DFT results

monoclinic Ca3SrO4 (C2/m), (010) surface, thickness t = 6.9 Å
functional: DFT-PBEsol
theoretical Eg (direct): 2.201 eV